formula	system	functional	remark	ΔE$_{a}$,app (covered − clean), with gas-phase reference states [eV]
reaction Rh(acac)(cod)* → Rh(cyclo[CH2CH2CHCHCH2CHCHCH])(acac)* + H* on Rh(111) precovered with 10.2 H per nm²	1.57 nm² cell, acac: acetylacetonate, cod: 1,5-cyclooctadiene	r2SCAN+rVV10//rev-vdW-DF2	the same calculation in rev-vdW-DF2 missed its lab check on clean surfaces' barriers; the slab's lower magnetic state isn't used; it binds differently on the clean surface	0.52
elementary step MoO$_{2}$I$_{2}$* + Al* ⟶ MoO$_{2}$I* + AlI* on Al-precovered Mo(321) at 5.4 Al per nm²	lateral cell area: 1.11 nm²	rev-vdW-DF2	this method missed its lab check on clean surfaces' barriers	1.54
the reaction Ir(EtCp)(cod)* + O* → Ir(cyclo[C(CHCH3)CHCHCHCH])(cod)* + OH* on Ir(111) precovered with 5.0 O per nm²	1.61 nm² cell, cod: 1,5-cyclooctadiene	r2SCAN+rVV10//rev-vdW-DF2	the same calculation in rev-vdW-DF2 missed its lab check on clean surfaces' barriers; the clean surface's cell may differ in width	-0.07
reaction Ru(PhEt)(chd)* + O* → Ru(cyclo[CH2CHCHCHCHCH])(PhEt)* + OH* on Ru(0001) precovered with 7.5 O per nm²	1.59 nm² cell, PhEt: ethylbenzene, chd: 1,3-cyclohexadiene	RPBE//rev-vdW-DF2	the clean surface's cell may differ in width	-0.20